gaseous Ru(PhEt)(chd), PhEt: ethylbenzene, chd: 1,3-cyclohexadiene by PBE0-D3(BJ) => d_min(Ru-C), central atom to ligand 2.118 Å, r_max(Ru–C), central atom to ligand 2.235 Å, intrinsic atomic orbital (IAO) charge of the central Ru atom 0.58 e, central-atom Ru charge from Bader charge analysis 0.62 e
N_O in a-InGaZnO4, at an O site originally bonded to Ga at 1.82 Å, In at 2.10 Å, In at 2.11 Å by DFT-r2SCAN (remark: a learned potential made the glass; not checked against measurements, and a related check on crystals missed; the RPA puts such levels lower in energy; one site in one model; in a larger cell the conduction band may take its electrons) => (+/-) CTL below the CBM 0.53 eV